DFT results

Task: estimate the MACE-MPA-0 (machine-learned potential) result for cubic Bi4Pt4GdLa3 (space group No. 215) (uniaxial [001] strain of +0.75%).
Answer: E(ε) − E(0) 0.452 meV/atom and longitudinal stress in uniaxial tension (+) or compression (−) 0.689 GPa